| crystal | system | theory | remark | isotropic ⁵⁷Fe hyperfine coupling constant A_iso [MHz] | axial component T of the ⁵⁷Fe hyperfine tensor (A∥ = a_iso + 2T) [MHz] |
|---|---|---|---|---|---|
| c-Si | Feᵢ–Sn_Si pair, charge +1, spin 3/2, about C2v symmetry, nucleus: Fe with 9 Si at 2.42 to 2.79 Å and 1 Sn at 2.76 Å, part of the defect and with the most spin | r²SCAN on HSE06 geometries | transition-metal guests' couplings missed their lab check; the orbital term is left out, and may be large | -9.65 | -1.84 |